Simulation summary

Ca3PdSb2 (#62) was studied in r2SCAN+rVV10, where its mean Bader charge on calcium atoms equals 1.39 e, its mean Bader charge on palladium atoms equals -1.00 e and its mean Bader charge on antimony atoms equals -1.58 e.

Within DFT (r2SCAN), thorium sesquisulfide (#62) is found to have a mean Bader charge on thorium atoms of 2.01 e and a mean Bader charge on sulfur atoms of -1.34 e.

Within DFT (r2SCAN), CoGe2Np (#63) is found to have a mean Bader charge on neptunium atoms of 1.46 e, a mean Bader charge on cobalt atoms of -0.48 e and a mean Bader charge on germanium atoms of -0.49 e.

Nb3Se2S4 (P3m1) was studied in r2SCAN+rVV10, where its mean Bader charge on niobium atoms equals 1.67 e, its mean Bader charge on selenium atoms equals -0.73 e and its mean Bader charge on sulfur atoms equals -0.88 e.

CoRuSnZr (#216) was studied in DFT (r2SCAN), where its mean Bader charge on zirconium atoms equals 1.52 e, its mean Bader charge on cobalt atoms equals -0.36 e, its mean Bader charge on ruthenium atoms equals -1.25 e and its mean Bader charge on tin atoms equals 0.08 e.

Within r2SCAN+rVV10, Cl11Hg5Tl (#12) is found to have a mean Bader charge on thallium atoms of 0.80 e, a mean Bader charge on mercury atoms of 0.90 e and a mean Bader charge on chlorine atoms of -0.48 e.

Within r2SCAN+U+rVV10, CrO41V16 (#25) is found to have a mean Bader charge on chromium atoms of 2.08 e, a mean Bader charge on vanadium atoms of 2.30 e and a mean Bader charge on oxygen atoms of -0.95 e.

CoCu5Pt4 (#2) was studied in DFT (r2SCAN), where its mean Bader charge on cobalt atoms equals 0.62 e, its mean Bader charge on platinum atoms equals -0.53 e and its mean Bader charge on copper atoms equals 0.30 e.

Au3Bi4Pd2 (#12) was studied in DFT (r2SCAN), where its mean Bader charge on palladium atoms equals -0.32 e, its mean Bader charge on gold atoms equals -0.41 e and its mean Bader charge on bismuth atoms equals 0.47 e.

Within DFT (r2SCAN), Ag2Ca3Zn4 (#12) is found to have a mean Bader charge on calcium atoms of 1.39 e, a mean Bader charge on silver atoms of -0.99 e and a mean Bader charge on zinc atoms of -0.55 e.

SrCu2S2 (Pnma) was studied in DFT (r2SCAN), where its mean Bader charge on strontium atoms equals 1.50 e, its mean Bader charge on copper atoms equals 0.40 e and its mean Bader charge on sulfur atoms equals -1.15 e.

Within r2SCAN+rVV10, Ca3LaBi3 (P213) is found to have a mean Bader charge on calcium atoms of 1.38 e, a mean Bader charge on lanthanum atoms of 1.47 e and a mean Bader charge on bismuth atoms of -1.87 e.